Simulation summary

PBEsol ΔSCF on r2SCAN geometries gives F on O's site in ZrSiO4 (I41/amd) (charge +1, atom: Zr with 7 O at 2.04 to 2.30 Å and 1 F at 2.31 Å, 2.3 Å from the defect) (remark: such values missed their lab check, which had only other elements) a Zr 3d core-level shift relative to the perfect crystal of 0.51 eV. B2GP-PLYP-D3(BJ)//ωB97X-D3(BJ) gives the gas-phase dissociation Hdmpd → (CH3)2CCHCCH2 + CH3 (parent molecule: 2,4-dimethyl-1,3-pentadiene) (remark: not checked against measurements) a bond dissociation energy (BDE) at 0 K of 3.66 eV. RPBE predicts that Co substituting for Si at the Σ3 (112)[1-10] symmetric tilt grain boundary in fluorite CoSi2 (one antisite atom per 1.04 nm²) (remark: not checked against measurements) has a minimum segregation energy over all sites, relative to a substitutional site in bulk CoSi2 (negative if bound) of -0.80 eV. r2SCAN+rVV10 predicts that the reaction O-H* + O-AlCl2* → (O)2AlCl* + HCl (later ligand exchange; following O-H* + AlCl3 → O-AlCl2* + HCl; the grafted Al is bonded to one O and one OH of the surface) on silicon (100)-(2×1) surface passivated with one OH and one H per dimer, OH groups in a line on one side of the dimer row (1.18 nm² supercell) (remark: not checked against measurements) has a ΔE to the non-interacting products (reaction energy) of 1.57 eV, a reaction energy to the adsorbed products, before desorption of 0.93 eV and a desorption energy of the gaseous product of 0.64 eV. r2SCAN+rVV10 gives Al substituting for Hf paired with an O vacancy at the 180° domain wall on (100) in polar orthorhombic (Pca2₁) HfO2 (with tetragonal displacements continuing across the wall and no slip of the polar layers, defect associate of charge +1 occupying (0, 0, 0) and (0.25, -0.25, -0.25) in reduced coordinates of the nonpolar parent, 3-fold coordinated oxygen site, 51 Å² of wall per associate) (remark: not checked against measurements; the wall slides freely from some places; the fixed cell favours places midway through a step; the wall is held partway through a step, so it depends on the defects' spacing; uncorrected for its images' field, which can attract the wall) a binding energy of the defect to the domain wall, positive for attraction of 0.357 eV. r²SCAN predicts that potassium in an interstitial position in rutile SnO2 has a d_min(K–O), q = +1 of 2.25 Å. harmonic transition-state theory on r2SCAN+rVV10//rev-vdW-DF2 gives Al(N(CH3)2)3Cl → Al(N(CH3)2)3 + Cl (all species adsorbed, Al3Ti(110), Al termination) (remark: the same calculation in rev-vdW-DF2 missed its lab check on barriers) a log10 kf(200 °C) in s⁻¹ of 5.0, a log10 kf(300 °C) in s⁻¹ of 6.6, a log10 kf(400 °C) in s⁻¹ of 7.7 and a common logarithm of the rate constant of the back reaction in s⁻¹ per site, at 300 °C and unit coverages of 3.4. transition-state theory on rev-vdW-DF2//r2SCAN+rVV10 gives the reaction MoO2Cl2 → MoO2Cl* + Cl* at a full inhibitor layer of butanethiol (bound by BuSH + OH* → C4H9S* + H2O; 3.3 per nm²), less one molecule per cell, on a-HfO2 (6.7 OH/nm²) (1.19 nm² supercell, gas pressure 10 Pa) (remark: not checked against measurements; from a constrained structure, not a true saddle; one patch of a glass that a learned potential made; with estimated vibrations) a log10 of the surface reaction rate constant relative to the adsorbed state, k in s⁻¹, T = 400 °C of 11.7. transition-state theory on r2SCAN+rVV10 predicts that the reaction Ru(dmbd)(CO)3 → Ru(dmbd)(CO)2* + CO (neutral ligand's displacement; dmbd = 2,3-dimethylbutadiene) on β-phase Si3N4(0001) with surface group densities of 6.0 nm⁻² (NH2) and 6.0 nm⁻² (NH) (1.50 nm² supercell) (remark: not checked against measurements) has a log10 of the rate constant in s⁻¹ from the adsorbed state at 100 °C of -8.7, a log10 of the rate constant in s⁻¹ from the adsorbed state at 200 °C of -4.2, a log10 of the rate constant in s⁻¹ from the adsorbed state at 300 °C of -1.2 and a log10 of the rate constant in s⁻¹ from the adsorbed state at 400 °C of 0.9. ωB97X-D3(BJ) predicts that the pre-reactive complex for gas-phase ligand exchange between ScCl3 and SiH3N(CH3)2 to give Sc(N(CH3)2)Cl2 and SiH3Cl (2S+1 = 1) has a distance between the Si and Cl atoms that become bonded in the reaction of 3.50 Å and a bond order (Mayer) of the Si–Cl bond formed on going from reactants to products of 0.03. harmonic transition-state theory on RPBE//rev-vdW-DF2 predicts that the Rh(C2H5)(PF3)2* fragmentation step giving Rh(PF3)2* + C2H5* on a RhAl(110) slab with an Al/Rh mixed termination has a log10 kf(200 °C) in s⁻¹ of 8.7, a log10 kf(300 °C) in s⁻¹ of 9.4, a log10 kf(400 °C) in s⁻¹ of 9.9 and a common logarithm of the rate constant of the back reaction in s⁻¹ per site, at 300 °C and unit coverages of 3.7. optB88-vdW//rev-vdW-DF2 gives the reaction NbH3Cp2(g) + 4 SiH4(g) → NbSi2(s) + 2 cyclo[CH(SiH3)CHCHCHCH](g) + 13/2 H2(g) (remark: this method missed its lab check, putting depositions too far uphill) a reaction energy (electronic) of -0.46 eV, a reaction free energy at 200 °C with each gas at 1 bar of -2.62 eV, a reaction free energy at 300 °C with each gas at 1 bar of -3.03 eV and a reaction free energy at 400 °C with each gas at 1 bar of -3.46 eV. HSE06-D3(BJ)//r2SCAN+rVV10 gives the reaction As4(g) → As4* (adsorption of a growth species) on hydrogen-terminated (001) surface of GaP with 2×2 periodicity (one H on each dimer, 1.18 nm² cell) (remark: not checked against measurements) an adsorption energy (negative if bound) of -0.90 eV. HSE06 on r2SCAN geometries predicts that an O atom (bonded to 2 In and 2 Zn; 3.16 Å from the defect) at an O vacancy (charge 0; the missing O was bonded to 2 Ga and 1 Zn; nearest metals Ga at 1.4 Å, Ga at 1.6 Å, Zn at 2.2 Å, Ga at 3.3 Å and In at 3.3 Å) in amorphous InGaZnO4 with a low mass density of 5.24 g cm⁻³ (remark: such values missed their lab check; a learned potential made the glass) has a ¹⁷O quadrupole coupling constant (C_Q) of -1.67 MHz. PBE0-D3(BJ)/SMD//B3LYP-D4 predicts that the silicon nitride wet-etch step in which two HF molecules cleave the Si-N bond of the model cluster Si(NH2)2(OH)-NHSiH3 in water (3 additional explicit water molecules, 1 M preassociated etchant, associative pathway) (remark: this method missed its lab check; the change with temperature is unreliable; probably overstates the barrier, as another protonated group would leave first; ωB97M-V's Si-N barriers are far below those from measured etch rates) has a log₁₀(k_TST/s⁻¹) per bond (80 °C, [preassociated etchant] = 1 M) of 5.5. transition-state theory on rev-vdW-DF2//r2SCAN+rVV10 predicts that tricarbonyl(trimethylenemethane)ruthenium adsorbed on a full inhibitor layer of bis(dimethylamino)dimethylsilane (bound by SiMe2(NMe2)2 + H* → SiC4H12N* + C2H7N; 0.7 per nm²) on methylated a-SiO2 representing SiOCH, with surface densities of 2.8 nm⁻² for Si-CH3 and 1.4 nm⁻² for OH (surface cell area 1.45 nm²) (remark: not checked against measurements; one patch of a glass that a learned potential made; the slab may have a lower form; with estimated vibrations) has a decadic logarithm of the molecular desorption rate constant in s⁻¹ at 150 °C of 12.5. RPBE//rev-vdW-DF2 predicts that the RhCl(PF3)2 adsorbate on Rh(211) (remark: the same calculation in rev-vdW-DF2 missed its lab check on binding energies; a bond is so stretched that an adsorbate may be little more than its pieces; some starts fell apart, so it may be short-lived) has a ΔG of adsorption at 200 °C and a pressure of 10 Pa, harmonic adsorbate model of -0.84 eV, a ΔG of adsorption at 300 °C and a pressure of 10 Pa, harmonic adsorbate model of -0.57 eV and a ΔG of adsorption at 400 °C and a pressure of 10 Pa, harmonic adsorbate model of -0.29 eV. r2SCAN+rVV10 predicts that MoCl5 adsorbed on clean (110) surface of tungsten (surface cell area 1.13 nm²) (remark: a lower, reacted state exists) has an adsorption-induced change in cell dipole moment, positive with the positive end outward of -0.40 e Å, a work-function shift on adsorption of 0.64 eV, a zero-point energy (ZPE) contribution to the adsorption energy of 0.01 eV and an adsorption entropy ΔS_ads at 250 °C and 1 bar, harmonic approximation of -198 J/(mol K). CCSD(T)//ωB97X-D3(BJ) predicts that the gas-phase ionizing electron–AlCl2(NSi2H6) collision yielding AlCl2 + NSi2H6⁺ + 2e (fragment ion rearranged) (remark: not checked against measurements) has a thermochemical onset at 0 K of 10.65 eV. scalar-relativistic r2SCAN predicts that the N + Ca system (two neutral atoms in free space) (projectile: Ca, target: N at rest, energy: lab frame, scattering: classical, potential: repulsive part, state: lowest found) (remark: not checked against measurements) has a stopping cross section due to elastic nuclear collisions at 386 eV of 297 eV Å². RPBE ΔSCF on r2SCAN+rVV10 geometries predicts that a surface Ta atom (bonded to 5 N, and to C of the adsorbate; 0.5 Å below the adsorbate-free surface's top heavy atom) beside reacted acetylacetone (enol) (split into C5H7O (on Ta) and OH (on Ta)) on uncovered, distorted (100) face of TaN in its cubic phase (θ = 0.65 nm⁻²) (remark: its lab check passed, but had no case like this; the thin slab distorts; the surface is metastable, as it has a lower form; the slab is probably too thin, so it may be 0.4 eV off; other products may be lower) has a ΔEB(Ta 4f7/2) relative to the substrate line of -0.54 eV. r²SCAN gives an In atom (bonded to 6 O; 3.88 Å from the defect) at interstitial H (charge -1; as H on metal; nearest metals Ga at 1.6 Å, Ga at 2.2 Å, Ga at 3.2 Å, Ga at 3.3 Å and In at 3.4 Å) in amorphous indium gallium zinc oxide with an atomic ratio of In:Ga:Zn = 1:4:1 (remark: such values missed their lab check, which had only other elements; a learned potential made the glass; usually not the lowest form at this charge; includes a lasting rearrangement of the glass) a nuclear quadrupole interaction constant C_Q(¹¹⁵In) of -272 MHz and an electric-field-gradient (EFG) asymmetry η of 0.49. B3LYP-D4/C-PCM with no outer waters predicts that aqueous-phase [Mn(NH3)(H2O)6]2+ (pentagonal bipyramidal, sextet) has a Mn–N distance to coordinated ammonia of 2.205 Å, a d_min(Mn–OH2) of 2.208 Å and a longest Mn–water bond distance of 2.433 Å. r2SCAN+rVV10 with HSE06 band edges gives nitrogen in an interstitial position in 2H-MoSe2 (using elemental reference phases for the atomic chemical potentials) (remark: a lower state may be missing; not checked against measurements) a formation energy with the Fermi level at midgap of 2.48 eV and a preferred defect charge q with the electron chemical potential at mid-gap of -1 e.